Simulation summary

silanol-terminated SiO2 (α-cristobalite, (101) face) with 4.9 single ≡Si–OH sites per nm², O atom (bonded to C and Hf; one of 4 alike) of intact adsorbed Hf(OEt)4, at a coverage of 0.61/nm² / HSE06 ΔSCF on r2SCAN+rVV10 geometries (remark: not checked against measurements; at best metastable, as a reacted form is lower) / core-level O 1s binding-energy shift (relative to O bonded to C and Hf in gaseous Hf(OEt)4): 0.00 eV
diamond cubic Si, Se_{Si}-Sn_{Si} complex, charge +2, atom: Se with 3 Si at 2.48 Å and 1 Sn at 2.74 Å, part of the defect / r2SCAN ΔSCF (remark: such values missed their lab check, which had only other elements; one k-point can split like atoms by about 0.3 eV) / initial-state part of the Se 3d shift (relative to Se on Si's site at charge 0): 1.04 eV
cyclo[CH2CH2CH2CHCH] adsorbed on Si-terminated ZrSi2(021) (axes c < a < b) / optB88-vdW//rev-vdW-DF2 (remark: the same calculation in rev-vdW-DF2 missed its lab check on binding energies) / harmonic free energy of adsorption at 10 Pa (200 °C): 0.08 eV / harmonic free energy of adsorption at 10 Pa (300 °C): 0.37 eV / harmonic free energy of adsorption at 10 Pa (400 °C): 0.65 eV
hydroxylated monoclinic HfO2(001), with 7.6 bridging OH per nm², reaction O-H* + MoO2Cl2 → O-MoO2Cl* + HCl (first ligand exchange), 1.06 nm² cell / transition-state theory on rev-vdW-DF2//r2SCAN+rVV10 (remark: r2SCAN+rVV10 missed its lab check on barriers; a lower path may exist) / log10 of the rate of crossing the barrier in s⁻¹ (from the gas at 1 Torr, per free site, 400 °C): 1.3 / log10 of the rate constant of crossing the barrier in s⁻¹ (from the adsorbed state, 100 °C): -7.0 / log10 of the rate constant of crossing the barrier in s⁻¹ (from the adsorbed state, 200 °C): -2.5 / log10 of the rate constant of crossing the barrier in s⁻¹ (from the adsorbed state, 300 °C): 0.4 / log10 of the rate constant of crossing the barrier in s⁻¹ (from the adsorbed state, 400 °C): 2.4
Re2Al (I4/mmm), interstitial Al, Al-Re dumbbell on Re's site, oriented about ⟨01-1⟩ / RPBE + dilute-defect thermodynamics (remark: not checked against measurements) / effective (Arrhenius) formation energy at 300 °C (stoichiometric crystal): 7.16 eV / effective (Arrhenius) formation energy at 300 °C (0.2 at.% excess Al): 6.28 eV / effective (Arrhenius) formation energy at 300 °C (0.2 at.% excess Re): 8.04 eV
the reaction NCCN* → 2 CN* on Ru(0001) / optB88-vdW//rev-vdW-DF2 (remark: the same calculation in rev-vdW-DF2 missed its lab check) / activation barrier from the adsorbed reactant: 0.54 eV
amorphous InGaZnO4, O atom (bonded to 3 In and 1 Ga; 3.11 Å from the defect) at an O vacancy (charge +2; the missing O was bonded to 2 In and 2 Zn; nearest metals Zn at 2.1 Å, In at 2.3 Å, In at 2.4 Å, Zn at 2.6 Å and Ga at 3.2 Å) / LAK on r2SCAN geometries (remark: such values missed their lab check; a learned potential made the glass) / quadrupole coupling C_Q of ¹⁷O: 2.12 MHz
reaction Ir(CH2CHCH2)3(g) → Ir(s) + 21/4 C(s) + 15/4 CH4(g) / rev-vdW-DF2 (remark: this method missed its lab check, putting depositions too far uphill) / electronic reaction energy: -5.59 eV / reaction free energy with each gas at 1 bar (200 °C): -7.32 eV / reaction free energy with each gas at 1 bar (300 °C): -7.64 eV / reaction free energy with each gas at 1 bar (400 °C): -7.96 eV
adsorbate-free Mo(110), surface Mo atom (bonded to 10 Mo, and to B of the adsorbate; level with the adsorbate-free surface's top heavy atom) beside the adsorbed product of the step BH3 → BH2* + H*, at a coverage of 0.89/nm² / RPBE ΔSCF on r2SCAN+rVV10 geometries (remark: its lab check passed, but had no case like this; the product may have lower forms) / core-level Mo 3d5/2 binding energy (from the Fermi level, calibrated to one measured line): 227.72 eV / core-level Mo 3d5/2 binding-energy shift (relative to the substrate's own line): -0.18 eV
dissociation of adsorbed MoNBr into adsorbed MoN and Br on Mo/N-terminated β-Mo2N(001) / harmonic transition-state theory on RPBE//rev-vdW-DF2 (remark: the saddle has no imaginary mode on a rigid slab) / log10 of the forward rate constant in s⁻¹ (200 °C): 2.5 / log10 of the forward rate constant in s⁻¹ (300 °C): 4.3 / log10 of the forward rate constant in s⁻¹ (400 °C): 5.5 / log10 of the backward rate constant in s⁻¹ (300 °C, per site at unit coverages): 10.3
Hf0.5Zr0.5O2(001) thin-film capacitor (polar Pca21 phase, NiO2-terminated LaNiO3(001) electrodes, short-circuited), 8 cation planes thick, ordered alloy, cubic perovskite LaNiO3 strained to fit the film, abrupt single-domain model, polarization counted from cubic fluorite / PBEsol on r2SCAN+rVV10 geometries (remark: not checked against measurements; the electrode is strained by up to 6.2%; an electrode reconstructed; a band edge is near the Fermi level in r2SCAN+rVV10, so carriers may spill into the film) / out-of-plane electric field in the film (negative if it opposes the polarization): -1.4 MV/cm
Al2O3(0001) (α phase, clean surface), ordered monolayer of the phosphonic acid C4H11O3P (R-PO(OH)2 → RPO3H* + H*, R = butyl, H* on a surface anion), surface density 2.56 molecules per nm², 1 in each cell / rev-vdW-DF2 (remark: this kind of calculation missed its lab check; such tilts were far too large; protons moved, so the layer isn't quite the equation's product; includes a rearrangement of the surface) / tilt of the tails from the surface normal: 37 degrees